{"compound": "Ge", "space_group": "Fd-3m", "system": "aluminum replacing germanium at the Shockley partial of 90° character, Burgers vector 1/6⟨112⟩, line along ⟨110⟩, glide plane (111), core structure: glide set, with the single-period reconstruction, one defect per 16.1 Å of line", "method": "r²SCAN", "shortest interatomic distance from Al in the bulk crystal (charge state -1) [Å]": 2.45, "Lowdin charge of Al, bulk defect in charge state -1 [e]": 0.14}
{"compound": "reaction TiCl4* → TiCl3* + Cl* on Al-terminated γ-TiAl(110) precovered with 3.7 CH3CH(CH2)CH3 per nm²", "system": "slab area 1.37 × 10⁻¹⁴ cm² per cell", "method": "optB88-vdW//rev-vdW-DF2", "remark": "the same calculation in rev-vdW-DF2 missed its lab check on clean surfaces' barriers; the barrier may be too high, as the path starts above the reactants' lowest state; the surface itself rearranges; the layer rearranges into a higher form than its reference, and a lower one may exist; may include a further rebuilding of the surface", "ΔΔE_TS (covered − clean, each vs. gas phase) [eV]": 1.38}